Simulation summary

crystal  symmetry  system  functional  remark  result
PtInGa  F$\bar{4}$3m, no. 216  -  GGA-PBEsol  -  a-axis lattice constant 6.170 Å; ρ 10.74 g cm⁻³; nearest-neighbor distance averaged over all atoms 2.672 Å; shortest interatomic distance d$_{min}$ 2.672 Å
GaAlNP  R3m  (11-20) surface, 3.5 Å film  DFT-LDA  -  calculated direct band gap 2.762 eV
HfZrTi$_{2}$Se$_{8}$  P2/m, no. 10  As atom occupying a Se lattice site (As$_{Se}$) (site 3 of 4), 1 in 16  PBE+D3(BJ)  -  a-axis lattice constant 6.229 Å; cell parameter along the b axis 3.594 Å; lattice constant c 11.81 Å; mean distance between the dopant and its 3 nearest neighbours 2.673 Å; ΔV$_{atom}$/V$_{atom}$ -1.353 %
HfGeTe4  Cmc21  neutral Ge vacancy, 36-atom cell  r²SCAN+rVV10  doubtful: the moment doesn't fit the electron count, so bands are partly filled on this k-mesh  total magnetic moment per cell 1 Bohr magnetons; highest spin moment of any atom 0.261 Bohr magnetons
SnSi$_{3}$C$_{2}$Ge$_{2}$  Pmm2, no. 25  Sb atom occupying a Ge lattice site (Sb$_{Ge}$) (2-fold site), under +3% of biaxial strain in the (001) plane (on the ordered crystal's own axes), 1 in 8  optB88-vdW  doubtful: it includes the strain energy of another functional's geometry  ΔE$_{sub}$ 0.16 eV
alpha-LiAlO2  R-3m  neutral Li vacancy, under -0.75% of biaxial strain in the (0001) plane ({111} on the underlying cubic axes), 28-atom cell, from the pure elements  SevenNet-0 (machine-learned potential)  -  ΔE$_{f}$ 4.24 eV
(110) CsCl-type CsBr surface  -  15.0 Å film  GGA-PBEsol  -  nearest-neighbor distance averaged over all atoms 3.636 Å; extent of the slab's atomic coordinates along the surface normal 11.94 Å; shortest interatomic distance d$_{min}$ 3.617 Å
WMoTeSe3  P1  As substituting for Se (site 3 of 6), 1 in 12  r²SCAN+rVV10  -  ΔE$_{sub}$ 1.49 eV
ordered InSe$_{0.5}$S$_{0.5}$  -  neutral S-on-Se antisite (S$_{Se}$) in a sheet, 36-atom cell, from the pure elements  GGA-PBEsol  -  ΔE$_{f}$ -0.14 eV
Li$_{2}$Mg  Cmcm, no. 63  -  BLYP  -  density of states within about 0.4 eV of the Fermi energy 0.479 states/eV per atom
Ta2NbN3  R32  Hf substituting for Ta, 1 in 8  r²SCAN+SOC  doubtful: it includes the strain energy of another functional's geometry  ΔE$_{sub}$ -0.25 eV
(110) zinc blende Si$_{0.5}$Ge$_{0.5}$ surface  -  9.8 Å film, hydrogen-capped  r²SCAN  -  nucleus-to-nucleus film thickness excluding hydrogen atoms 7.786 Å; minimum pair distance r$_{min}$ (H atoms omitted) 2.383 Å